DFT results

crystal; symmetry; functional; E_f [eV/atom]; expt.
Ac2AlVO6; I4/mmm; hybrid DFT (HSE06); -3.32; -
ZrSb; Cmcm, orthorhombic; DFT (r2SCAN); -0.64; -
H-type La2Si2O7; -; hybrid DFT (HSE06); -3.34; -
Cu4CoIn3Te8; P-4, tetragonal; revTPSS; -0.07; -
ordered K0.75Na0.25Ir2ZnGe2; P4mm, tetragonal; DFT (r2SCAN); -0.32; -
SrOsSi; P4/nmm, tetragonal; r²SCAN+rVV10; -0.44; -
TiO2; Fd-3m, cubic; hybrid DFT (HSE06); -3.15; TiO2 (phase not stated): formation enthalpy = -944.7 kJ/mol (298 K)
LaPd2Ga3; P6/mmm, hexagonal; DFT (r2SCAN); -0.80; -
Cd15Zn16AlPTe31; P1, triclinic; HSEsol; -0.54; -
Gd5Bi3O12; Im-3m, cubic; DFT (r2SCAN); -2.78; -
Sc3IrV4O16; P2, monoclinic; r²SCAN+U; -2.68; -
SO2F2; Fmm2, orthorhombic; r²SCAN+rVV10; -1.67; -
AgBiO3; Pnn2, orthorhombic; DFT (r2SCAN); -0.59; -
ordered BeGe0.5Si0.5As2; I-4, tetragonal; DFT (r2SCAN); -0.27; -
Zr2MoO6; P-1, triclinic; r²SCAN+U; -3.17; -
C49 HfSi2; Cmcm; DFT (r2SCAN); -0.56; -
BiZn3O3F5; P21/m, monoclinic; r²SCAN+rVV10; -2.03; -
Zr3Ge2AsSeS2; Pmmn, orthorhombic; DFT (r2SCAN); -1.26; -
InNbO3; P21/c, monoclinic; r²SCAN+rVV10; -2.37; -
ordered Mg0.5Cd0.5SnAs2; I-4, tetragonal; HSEsol; -0.28; -
Ca2TaSbO7; C2/m, monoclinic; DFT (r2SCAN); -2.83; -
NaSrGaTeO6; I-4, tetragonal; DFT (r2SCAN); -1.99; -
α-Sr2VO4; I4/mmm, tetragonal; r²SCAN+U; -3.01; -
ThN2; C2/m, monoclinic; DFT (r2SCAN); -1.41; -
PbLa3W6O24; P1; hybrid DFT (HSE06); -2.44; -
CdInSbTe; R3m, rhombohedral; HSE06+D3; -0.28; -
Li2MgSn6B16N16Se14; P3, trigonal; r²SCAN+rVV10; -1.07; -
C15 NbCo2; -; DFT (r2SCAN); -0.07; formation enthalpy = -13.7 kcal/mol (298 K)
Tl4HfS4; P-1; r²SCAN+rVV10; -0.94; -
CaPt8; I4/mmm, tetragonal; DFT (r2SCAN); -0.25; -
NbSe2Br2; C2/m, monoclinic; r²SCAN+D4; -0.91; -
Li2Sc2Zr5N8; P-3m1; DFT (r2SCAN); -1.78; -